{"formula": "InSb3Te6", "sg": "R3m", "case": "I substituting for Te (site 2 of 6), 1 in 24", "xc": "DFT-LDA", "remark": "doubtful", "density of states within about 0.4 eV of the Fermi level [states/eV per atom]": 0.213}
{"formula": "PTe2TiZr", "case": "neutral vacancy on the Te sublattice (next to 1 Ti and 2 Zr) in a sheet, 20-atom simulation cell", "xc": "DFT (PBE)", "density of states within about 0.4 eV of the Fermi level [states/eV per atom]": 0.511}
{"formula": "ordered Hf0.25Zr0.75C", "sg": "I4/mmm", "xc": "PBE+rVV10L", "density of states within about 0.4 eV of the Fermi level [states/eV per atom]": 0.157}
{"formula": "B11 AgZr", "sg": "P4/nmm", "xc": "DFT (PBEsol)", "density of states within about 0.4 eV of the Fermi level [states/eV per atom]": 0.549}
{"formula": "B13C2", "sg": "R-3m", "case": "neutral C-on-B antisite (next to 5 B and 1 C), 30-atom cell", "xc": "DFT (PBE)", "remark": "doubtful: the average over energy may be far from the value at the Fermi level itself, and can even change the other way", "density of states within about 0.4 eV of the Fermi level [states/eV per atom]": 0.141}
{"formula": "N3Nb2Ta", "sg": "P-6m2", "case": "Sb on the Nb site, 1-in-8 replacement", "xc": "PW91", "remark": "doubtful: the average over energy may be far from the value at the Fermi level itself, and can even change the other way", "density of states within about 0.4 eV of the Fermi level [states/eV per atom]": 0.155}
{"formula": "CdI2-type ferrous iodide", "case": "neutral vacancy on the Fe sublattice, 24-atom simulation cell", "xc": "rev-vdW-DF2", "density of states within about 0.4 eV of the Fermi level [states/eV per atom]": 1.093, "spin polarisation near the Fermi level [%]": -19.06, "net spin moment of the cell [μB]": 3.19, "largest spin moment on one atom [μB]": 3.419}
{"formula": "TiAl3", "sg": "C2/m", "case": "Mn substituting for Ti, 1 in 6", "xc": "PW91", "density of states within about 0.4 eV of the Fermi level [states/eV per atom]": 0.596, "spin polarisation near the Fermi level [%]": -0.58, "net spin moment of the cell [μB]": 1.935, "largest spin moment on one atom [μB]": 2.474}